Task: estimate the HSE06 on r2SCAN geometries result for Be_In at the In core of the 90° Shockley partial dislocation in indium phosphide [F-43m, no. 216] (Burgers vector 1/6⟨112⟩, line along ⟨110⟩, glide plane (111), core structure: glide set, with the double-period reconstruction, one defect per 16.7 Å of line) (remark: not checked against measurements).
Answer: lowest-formation-energy charge state in the dislocation core, E_F − E_V = 64% of E_g 1 e and equilibrium charge state q in the bulk for E_F = E_VBM + 64% of E_g -1 e

Q: What does HSE06 on r2SCAN geometries give for interstitial Li in amorphous Zr2Al2O7 (E_F = (E_VBM + E_CBM)/2) (remark: not checked against measurements; a learned potential made the glass)?
A: The thermodynamically stable charge state is 1 e.

Task: estimate the HSE06 on r2SCAN geometries result for Mn substituting for Ga at a c-type threading screw dislocation (TSD) in gallium nitride [P6_3mc, no. 186] ([0001] Burgers vector, [0001] line, energetically preferred core among those found, defect–defect distance along the line 10.4 Å) (remark: not checked against measurements).
Answer: most stable charge state at the dislocation core with the Fermi level at mid-gap 1 e, most stable charge state in the bulk with the Fermi level at mid-gap 0.00 e, (+1/0) transition level above the bulk valence band maximum for the defect at the dislocation core 1.86 eV, (0/-1) transition level above the bulk valence band maximum for the defect at the dislocation core 2.07 eV, ε(+2/+1) − E_VBM in the bulk 0.45 eV and ε(+1/0) − E_VBM in the bulk 0.85 eV

Q: What does HSE06 on r2SCAN geometries give for an extra Ga atom in PSG with P:Si = 1:8 (E_F = (E_VBM + E_CBM)/2) (remark: not checked against measurements; the glass is a bond-switching model)?
A: The thermodynamically stable charge state is 1 e.

Q: What does r2SCAN+rVV10 on r2SCAN geometries give for interstitial Mg in low-density vitreous SiO2 (E_F = (E_VBM + E_CBM)/2) (remark: not checked against measurements; the glass is a bond-switching model)?
A: The thermodynamically stable charge state is 2 e.

Q: What does DD-PBE0 on r2SCAN geometries give for interstitial Tl in amorphous InGaZnO4 (E_F = (E_VBM + E_CBM)/2) (remark: not checked against measurements; a learned potential made the glass; the cell was lower at charge +2, which isn't counted)?
A: The thermodynamically stable charge state is 3 e.

Q: What does DD-PBE0 on r2SCAN geometries give for interstitial Ru in amorphous In2O3 (E_F = (E_VBM + E_CBM)/2) (remark: not checked against measurements; a learned potential made the glass; charge or spin leaves the guest in some cells; an electronic state is unsure)?
A: The thermodynamically stable charge state is 4 e.

Q: What does HSE06 on r2SCAN geometries give for an extra Cu atom in amorphous GeSe (Fermi level at mid-gap) (remark: not checked against measurements; a learned potential made the glass; no lower charge was tried)?
A: The thermodynamically stable charge state is 1 e.

Task: estimate the r2SCAN result for an added Ga atom in a-Si:H (H content 10 at.%) (E_F = (E_VBM + E_CBM)/2) (remark: not checked against measurements; a learned potential made the glass; the cell was lower at charge 0, which isn't counted).
Answer: thermodynamically stable charge state 1 e

Task: estimate the r2SCAN+rVV10 on r2SCAN geometries result for an extra Ga atom in amorphous Si4O5N2 (Fermi level at mid-gap) (remark: not checked against measurements; a learned potential made the glass; the cell was lower at charge 0, which isn't counted).
Answer: thermodynamically stable charge state 1 e

Q: What does HSE06 on r2SCAN geometries give for an interstitial In in porous organosilicate glass (SiCOH) (methyl:Si ratio 2:3) (E_F = (E_VBM + E_CBM)/2) (remark: not checked against measurements; the glass is a bond-switching model)?
A: The thermodynamically stable charge state is 1 e.

Task: estimate the HSE06 on r2SCAN geometries result for Mg_Si at the extrinsic Frank partial in silicon [Fd-3m, no. 227] (Burgers vector 1/3⟨111⟩, line along ⟨110⟩, fault plane (111), core structure: 5/7 ring, with every atom fourfold, one defect per 15.4 Å of line) (remark: not checked against measurements).
Answer: most stable charge state at the dislocation core with the Fermi level at mid-gap 0.00 e, most stable charge state in the bulk with the Fermi level at mid-gap -1 e, ε(+1/0) − E_VBM in the bulk 0.24 eV, ε(0/-1) − E_VBM in the bulk 0.45 eV and ε(-1/-2) − E_VBM in the bulk 0.81 eV

Q: What does DD-PBE0 on r2SCAN geometries give for interstitial Sr in amorphous Si3N4 (E_F = (E_VBM + E_CBM)/2) (remark: not checked against measurements; a learned potential made the glass; no lower charge was tried; the guest binds to a flaw of the glass in some cells)?
A: The thermodynamically stable charge state is 0.00 e.

Task: estimate the r2SCAN+rVV10 on r2SCAN geometries result for Al_i in a-C:H with 36 at.% H (E_F = (E_VBM + E_CBM)/2) (remark: not checked against measurements; the glass is a bond-switching model; no lower charge was tried; an electronic state is unsure).
Answer: thermodynamically stable charge state 0.00 e

Task: estimate the r2SCAN result for interstitial Al in amorphous In2O3 (E_F = (E_VBM + E_CBM)/2) (remark: not checked against measurements; a learned potential made the glass).
Answer: thermodynamically stable charge state 3 e

Q: What does r2SCAN+rVV10 on r2SCAN geometries give for an extra Na in BPSG doped at 3 B and 2 P per 14 Si (E_F = (E_VBM + E_CBM)/2) (remark: not checked against measurements; the glass is a bond-switching model)?
A: The thermodynamically stable charge state is 1 e.